r2SCAN shifted to the HSE06 gap predicts that La₂Bi₄O₉ (space group C2) has a refractive index at 589 nm (perpendicular to the bc plane) of 2.39, a refractive index at 589 nm (along b) of 2.45 and a refractive index at 589 nm (along c) of 2.49.